Computed values

| Crystal | System | Theory | Remark | ¹⁷O quadrupole coupling constant (C_Q) [MHz] |
|---|---|---|---|---|
| amorphous InGaZnO4 of low density (5.53 g/cm³) | O atom (bonded to 1 In, 1 Ga and 1 Zn at 1.90 to 2.09 Å), defect-free, quenched sample 7 | HSE06 on r²SCAN geometries | such values missed their lab check; a learned potential made the glass | 4.16 |